Simulation summary

Crystal & System & Theory & Remark & Bader effective charge of molybdenum in the ground state [e] & q_Bader(Mo) with the core hole (hole charge included) [e] \\
\hline
bare (110)-oriented molybdenum surface & surface Mo atom (bonded to 10 Mo, and to I of the adsorbate; level with the adsorbate-free surface's top heavy atom; one of 2 alike) beside intact adsorbed HI, surface coverage 0.89 nm⁻² & r2SCAN on r2SCAN+rVV10 geometries & at best metastable, as a reacted form is lower & 0.03 & -0.40 \\